Calculations on Sn3CuO4 in Pmm2, orthorhombic with r2SCAN meta-GGA (remark: doubtful: it includes the strain energy of another functional's geometry) yield a ΔHf of -1.1 eV atom⁻¹.

With PET-OMat-S (machine-learned potential), we obtain for CdHgSnTe4 in I-4 a ΔHf of -0.2 eV atom⁻¹.

Calculations on PbSnNa2I6 in P4/mmm, tetragonal with DFT (PBE) (remark: doubtful: it includes the strain energy of another functional's geometry) yield a ΔHf of -0.8 eV atom⁻¹.

Calculations on Si4C3Ge in P-43m, cubic with MACE-MPA-0 (machine-learned potential) yield a ΔHf of 0.2 eV atom⁻¹.

Calculations on Au5Sb in R32, rhombohedral with LAK (remark: doubtful: it includes the strain energy of another functional's geometry) yield a ΔHf of 0.2 eV atom⁻¹.

With DFT (PBE), we obtain for ordered Cd0.5Zn0.5O in R3m, rhombohedral a ΔHf of -1.2 eV atom⁻¹.

With DFT-LDA, we obtain for ordered MoS0.5Se1.5 in P3m1, trigonal (remark: doubtful: it includes the strain energy of another functional's geometry) a ΔHf of -0.6 eV atom⁻¹.

With SevenNet-0 (machine-learned potential), we obtain for theta-Ni2Si a ΔHf of -0.5 eV atom⁻¹. In the lab, Ni2Si (orthorhombic, Pnma) shows a formation enthalpy of -34.1 kcal/mol (298 K).

Calculations on ZrW3Si4 in Pmm2 with DFT (PBEsol) yield a ΔHf of -0.2 eV atom⁻¹.

Calculations on ordered AuCl0.5Br0.5 in P4/mmm, tetragonal with r²SCAN+D3(BJ) yield a ΔHf of 0.2 eV atom⁻¹.

Calculations on PaN in P63/mmc with MACE-MPA-0 (machine-learned potential) yield a ΔHf of -1.2 eV atom⁻¹.

Calculations on PtTaSe4 in C2/m, monoclinic with PET-OMat-S (machine-learned potential) (remark: doubtful: it includes the strain energy of another functional's geometry) yield a ΔHf of -0.5 eV atom⁻¹.